amorphous InGaZnO4 with a low mass density of 4.75 g cm⁻³, 24 Zn atoms, defect-free, quenched sample 6 | r2SCAN (remark: not checked against measurements; a learned potential made the glass) | standard deviation over atoms of the initial-state Zn 1s shift: 0.47 eV | lowest initial-state Zn 1s binding-energy shift (relative to their mean): -0.84 eV | highest initial-state Zn 1s binding-energy shift (relative to their mean): 1.15 eV